Computed values

formula, system, theory, remark, areal density of contacts from the film's O to the electrode's Cr [per nm²], shortest length of contacts from the film's O to the electrode's Cr [Å], mean length of contacts from the film's O to the electrode's Cr [Å], areal density of contacts from the film's Hf to the electrode's Cr [per nm²], shortest length of contacts from the film's Hf to the electrode's Cr [Å], mean length of contacts from the film's Hf to the electrode's Cr [Å]
Pca2_1 Hf0.5Zr0.5O2(111) ferroelectric capacitor with Cr(111) electrodes under short-circuit boundary conditions, "6 cation planes thick, ordered alloy, bcc Cr strained to fit the film, abrupt single-domain model, polarization counted from cubic fluorite, at the interface that the polarization points away from", r2SCAN+rVV10, not checked against measurements; the electrode is strained by up to 6.0%, 15.5, 1.89, 2.03, 17.7, 2.83, 3.41